Simulation summary

formula & case & functional & remark & result \\
\hline
Si(100)-(2×1):Cl with one Cl per dimer Si atom & one impact of a neutral 50 eV Ar atom, incident at 75° from the normal, on a line that passes 1.52 Å from Cl 1.9 Å above the top and 0.90 Å from Cl 1.9 Å above the top, slab at 0 K, depths below the host's highest atom, negative above it & r2SCAN molecular dynamics & one trajectory, not a mean & nearest-neighbor distance of the projectile at t = 119.5 fs 4.11 Å \\
adsorbate-free Pt(111) & one impact of a neutral 6.8 eV Xe atom, approach at 45° from perpendicular, extrapolated incoming path passing two first-layer Pt atoms at 1.63 and 1.95 Å, target temperature 0 K, depth increasing inward from the highest host atom & r2SCAN molecular dynamics & one trajectory, not a mean & nearest-neighbor distance of the projectile at t = 1.3 fs 4.44 Å; nearest-neighbor distance of the projectile at t = 24 fs 3.91 Å; nearest-neighbor distance of the projectile at t = 44.4 fs 3.49 Å; nearest-neighbor distance of the projectile at t = 64.8 fs 3.15 Å; nearest-neighbor distance of the projectile at t = 85.5 fs 2.92 Å; nearest-neighbor distance of the projectile at t = 107.2 fs 2.56 Å \\